Simulation summary

We ran HSE06 (VASP, on a learned potential's structure, cutoff ev: 600, fock grid: Normal) on an elementary silicon diffusion step along the O–Si⁴⁺–O linkage in model A of the Si(110)–SiO2 boundary with -0.1% applied strain (around site 12, Si–O–Si = 131° and 129°) and found that its formation energy with the atom's chemical potential taken in crystalline Si is 3.92 eV.
We ran hybrid DFT (HSE06) on the O atom jumping along Si(0)–Si(III)–O in Si(111)/SiO2 interface model E (entry 50, d(Si–Si) = 2.34 Å, ∠Si–O–Si = 136°) and found that its formation energy with the atom's chemical potential taken in crystalline Si is -0.77 eV.
When germanium diffusion via O–Si⁴⁺–O around site 20 in SiO2/Si(110) interface model D (∠Si–O–Si = 140° and 144°) is calculated with PET-MAD (a learned potential), the formation energy with the atom's chemical potential taken in crystalline Si is 3.12 eV.